Computed values

Calculations on substitutional Co at a site 3.0 Å below the Ru(10-10) surface with rev-vdW-DF2 (remark: a lower magnetic state may have been missed) yield a Co height above the topmost atoms of the clean surface of -3.02 Å, a shift of Co from its lattice site of 0.01 Å, a closest cobalt–ruthenium contact distance of 2.62 Å, an atoms-in-molecules (AIM) charge of cobalt of 0.10 e and a max. host atom displacement of 0.04 Å.